formula  case  functional  remark  out-of-plane IR intensity per cell [km/mol]
clean Ru(0001)  band of the wag of H bonded to Ru and Si (the lower in wavenumber of 2 such; one mode per cell) at the reacting site before the step SiH3* → SiH2* + H* (earlier: SiH4 dissociates at its bond to H), slab model with a cell area of 1.0 nm²  r²SCAN+rVV10  not checked against measurements; other bonds also changed, which the equation doesn't show  0.2